complex of one oxygen vacancy and 2 fluorine atoms near the a-Al2O3/a-InGaZnO4 interface, 2.5 Å from interface 2 on the amorphous InGaZnO4 side by HISS (remark: one site in one model; not checked against measurements) => total binding energy with respect to 2 isolated F atoms (positive = stable), with the charge state held at 0 8.89 eV, E_bind(2 F) referenced to free atoms, positive for binding, at EF = EC of a-InGaZnO4 8.89 eV